compound  case  theory  length of the new O-P bond in the product [Å]
SiO₂(0001) (α-quartz, 9.7 geminal SiOH/nm²)  etch step (*O)SiF3 + PF3(g) → *OPF2 + SiF4(g) (PF3 breaking the last Si-O back bond; once the site has reacted with 1 HF), simulation cell of 1.44 nm²  r2SCAN+rVV10  1.58